r2SCAN+rVV10 gives stannite Cu<sub>2</sub>HgSiTe<sub>4</sub> (I-42m, no. 121) a shear modulus of 24 GPa and a Young's modulus of 63 GPa.
r2SCAN gives Sc6Ni2In (Immm) a shear modulus of 32 GPa and a Young's modulus of 85 GPa.